Simulation summary

formula  system  method  remark  Ea along the proposed path (from separately adsorbed reactants) [eV]
reaction H2O* + O* → 2 OH* on Mo/N-terminated β-Mo2N(001)  -  r2SCAN+rVV10//rev-vdW-DF2  the same calculation in rev-vdW-DF2 missed its lab check; no saddle, as the path falls straight to the products; the top lies below the separated reactants or products  -0.39
the reaction MoCl4* + H* → MoCl3* + HCl* on Mo(110) precovered with 5.3 H per nm²  1.12 nm² cell  optB88-vdW//rev-vdW-DF2  the same calculation in rev-vdW-DF2 missed its lab check on clean surfaces' barriers; it may split as it lands; no saddle, and the path may rise further  2.62